LaYAgGa (F$\bar{4}$3m) by DFT-r2SCAN => wavelength of the reflectance dip 610 nm, R at the reflectance dip 49 %